First-principles data

LaGa2 [P6/mmm], on the lattice of SrGa2 by DFT (r2SCAN) → average nearest-neighbor distance 2.811 Å, average nearest-neighbor distance at the 12-coordinate La site 3.449 Å
Cu1 Ga1 Ni4 Se8 [F-43m], biaxially strained by -1.5% in the (110) plane by MACE-MPA-0 (machine-learned potential) → atomic volume 18.9 A^3/atom